Within DFT (r2SCAN), the Cu-Be compound CuBe in Pm-3m, no. 221 is found to have a shear modulus of elasticity of 80.5 GPa, an E of 206 GPa, a Poisson's coefficient ν of 0.28, a theoretical density of 6.31 g/cm^3, a bulk modulus of 156 GPa and a universal anisotropy factor AU of 2.4.
Within DFT (r2SCAN), Sc6Ge2AsTe3 in C2/m, no. 12 is found to have a shear modulus of elasticity of 49.3 GPa, an E of 121 GPa, a Poisson's coefficient ν of 0.23, a theoretical density of 5.20 g/cm^3, a bulk modulus of 74.9 GPa and a universal anisotropy factor AU of 0.38.
CaYAl3O7 in P21 was studied in DFT (r2SCAN), where its shear modulus of elasticity equals 55.5 GPa, its E equals 145 GPa, its Poisson's coefficient ν equals 0.30, its theoretical density equals 3.59 g/cm^3, its bulk modulus equals 122 GPa and its universal anisotropy factor AU equals 0.72.
the Ti-Al-Sn compound Ti4AlSn in C2/m, no. 12 was studied in DFT (r2SCAN), where its shear modulus of elasticity equals 69.4 GPa, its E equals 175 GPa, its Poisson's coefficient ν equals 0.26, its theoretical density equals 5.35 g/cm^3, its bulk modulus equals 122 GPa and its universal anisotropy factor AU equals 1.4.
Within DFT (r2SCAN), CaNiSn3 in I4mm is found to have a shear modulus of elasticity of 19.5 GPa, an E of 53.4 GPa, a Poisson's coefficient ν of 0.37, a theoretical density of 6.37 g/cm^3, a bulk modulus of 67.0 GPa and a universal anisotropy factor AU of 0.30.
Within r2SCAN+rVV10, Cd2Sn2AsP3 in C2 is found to have a shear modulus of elasticity of 29.6 GPa, an E of 77.1 GPa, a Poisson's coefficient ν of 0.30, a theoretical density of 5.06 g/cm^3, a bulk modulus of 64.9 GPa and a universal anisotropy factor AU of 0.76.
Bi2NiRuO8 (bismuth nickel ruthenium oxide) in Cmmm, no. 65 was studied in r2SCAN+U, where its shear modulus of elasticity equals 79.1 GPa, its E equals 204 GPa, its Poisson's coefficient ν equals 0.29, its theoretical density equals 8.01 g/cm^3, its bulk modulus equals 157 GPa and its universal anisotropy factor AU equals 1.5.
Within DFT (r2SCAN), RhCuAl2 in Cmme is found to have a shear modulus of elasticity of 102 GPa, an E of 256 GPa, a Poisson's coefficient ν of 0.25, a theoretical density of 6.95 g/cm^3, a bulk modulus of 174 GPa and a universal anisotropy factor AU of 0.34.